Crystal & Symmetry & Functional & Electronic density of states near the Fermi level (within about 0.2 eV) [states/eV per atom] & avg. Fermi velocity v$_F$ [10⁵ m/s] \\
\hline
YGa & Cmcm & BEEF-vdW & 0.853 & 2.925 \\